DFT results

| Compound | Symmetry | Case | Functional | Remark | Phonon thermal conductivity degradation (T = 300 K) [%] | Increase in inverse thermal conductivity at 300 K [m K/kW] |
|---|---|---|---|---|---|---|
| 3C-SiC | F-43m | Ga on C's site, charge -1, no free-carrier scattering, 1e20 defects/cm³ | r2SCAN + T-matrix and Boltzmann transport | this method missed its lab check on dopants that give free carriers; the defect's scattering is probably a little low; may not be converged in the phonon mesh | 58 | 2.7 |
| α-Al2O3 | R-3c | Fe on Al's site, neutral, 5 unpaired electrons, 1e20 defects/cm³, averaged over directions | HSE06 (partly with r2SCAN force constants) + T-matrix and Boltzmann transport | the same calculation in r2SCAN missed its lab check; leaves out scattering by the defect's spin or reorientation | 11 | 3.3 |